Computed values

TiZr₂HfO₈ [I4̄]
functional: r2SCAN
remark: doubtful: the cell and its end members may not have kept one structure
energy of mixing from HfZr3O8 and HfTi3O8 in the I-42m structure: -24.31 meV/atom